First-principles data

crystal; symmetry; system; method; remark; ω_max(Γ) [cm^-1]
cubic manganese aluminum; No. 221; biaxial ε_∥ = +2%, (111) plane; PBEsol; without LO-TO splitting; 360
orthorhombic Co2Sn3Pb; No. 42; at p = 2 GPa; r2SCAN; without LO-TO splitting; 216
rhombohedral TiNb2Si2C5; No. 160; -; PBEsol; without LO-TO splitting; 749
TiRuAl; P-62m; -; PBEsol; without LO-TO splitting; 383
orthorhombic Ga2Al3As3Sb2; No. 44; biaxial ε_∥ = +1.5%, (001) plane; HSE06; without LO-TO splitting; 363
rhombohedral BaAl2PbO6; No. 148; -; MACE-MPA-0 (machine-learned potential); without LO-TO splitting; 552
tetragonal dinickel boride; No. 140; at p = 1.5 GPa; PET-MAD-S 1.6 (machine-learned potential); without LO-TO splitting; 489
LaIrAs; I41md; +2% biaxial strain in the (100) plane; r2SCAN; without LO-TO splitting; 234
LuHOSe; P21/m; -; PBEsol; without LO-TO splitting; 3432
trigonal Lu3C2; No. 164; -; PBEsol; without LO-TO splitting; 540
monoclinic Au2Te2Se; No. 12; -; HSE06; without LO-TO splitting; 138
hexagonal Mo2P3; No. 187; biaxial ε_∥ = +0.75%, (0001) plane; HISS; without LO-TO splitting; 608
cubic Mo3As; No. 223; -; HISS; without LO-TO splitting; 297
hexagonal PtNi5; No. 187; biaxial ε_∥ = +1.5%, (0001) plane; MEAM (force field); without LO-TO splitting; 293
rhombohedral Y6WO12; No. 148; -1.2% [0001] uniaxial strain; HSE06; without LO-TO splitting; 826
tetragonal Ag2HgGeTe4; No. 82; biaxial ε_∥ = -1.5%, (001) plane; r2SCAN; without LO-TO splitting; 212
Ce2N2Te; P-3m1; -; r2SCAN; without LO-TO splitting; 455
HfTiNbCu; P4mm; -; SevenNet-l3i5 (machine-learned potential); "doubtful: it relaxed to a cell whose proportions differ from the given one's by over 8%; without LO-TO splitting"; 215
tetragonal FePdPt2; No. 123; +1.5% [110] uniaxial strain, lateral dimensions fixed; r2SCAN; without LO-TO splitting; 209
RuAl2; Fddd; -; PET-MAD-S 1.6 (machine-learned potential); without LO-TO splitting; 465
rhombohedral Ga2Al2BP5; No. 160; -; r2SCAN; without LO-TO splitting; 710
tetragonal Mg2PbGeAs4; No. 82; -; PBEsol; without LO-TO splitting; 298
α-O; C2/m; -; HSE06+D3(BJ); without LO-TO splitting; 1732
rhombohedral Hf2V3Co; No. 166; +1% [11-20] uniaxial strain; PBEsol; without LO-TO splitting; 330